{"compound": "Sn2Cu2Y", "space_group": "P21/m", "system": "119Sn Mössbauer spectrum", "method": "r²SCAN", "mean isomer shift δ with respect to CaSnO3 or SnO2 [mm/s]": 1.78}
{"compound": "Ag8Zn4In", "space_group": "C2/m", "method": "r²SCAN", "reflectance at 450 nm [%]": 72, "reflectance at 550 nm [%]": 75, "reflectance at 633 nm [%]": 77, "reflectance at 650 nm [%]": 77}
{"compound": "Ca3PuN4", "space_group": "C2/m", "method": "r²SCAN", "magnetisation μ0M [T]": 0.10}
{"compound": "Pt5Rh3", "space_group": "Cmmm", "method": "r²SCAN", "Pt-projected spin moment magnitude from a calculation with spin-orbit coupling [μB]": 0.14, "net spin magnetic moment including spin–orbit interaction [μB per formula unit]": 1.61}